1. Ta₃W₂N₅ in Amm2, #38: vdW-DF-cx density of states within about 0.4 eV of the Fermi level 0.349 states/eV per atom
2. Fe3Co4Ni5 in P2/m, neutral Fe-on-Co antisite (next to 1 Co, 4 Fe and 7 Ni), 24-atom cell: HSE06 density of states within about 0.4 eV of the Fermi level 0.320 states/eV per atom, spin polarisation near the Fermi level -36.98 %, net spin moment of the cell 40.72 μB, largest spin moment on one atom 3.280 μB
3. Ca3ScAu4 in P4/mmm: HSE06 density of states within about 0.4 eV of the Fermi level 0.505 states/eV per atom
4. Ni₃Fe in P6₃/mmc, #194, substitutional Mn impurity at the Fe site (Mn(Fe)), site fraction 1/6: PBEsol density of states within about 0.4 eV of the Fermi level 0.835 states/eV per atom, spin polarisation near the Fermi level -42.71 %, net spin moment of the cell 28.51 μB, largest spin moment on one atom 3.106 μB
5. AlB2-type chromium diboride, substitutional Lu impurity at the Cr site (Lu(Cr)), site fraction 1/8: r2SCAN density of states within about 0.4 eV of the Fermi level 0.353 states/eV per atom, spin polarisation near the Fermi level 57.34 %, net spin moment of the cell 13.57 μB, largest spin moment on one atom 2.128 μB
6. TaMn2Si in Fm-3m, neutral Ta vacancy, 32-atom cell: HISS density of states within about 0.4 eV of the Fermi level 0.335 states/eV per atom, spin polarisation near the Fermi level 13.17 %, net spin moment of the cell 21.04 μB, largest spin moment on one atom 3.435 μB
7. Ti₂AlC MAX phase in P6₃/mmc, #194: HSEsol density of states within about 0.4 eV of the Fermi level 0.264 states/eV per atom
8. Mg₃PtPd₂ in P4/mmm, #123: LDA density of states within about 0.4 eV of the Fermi level 0.283 states/eV per atom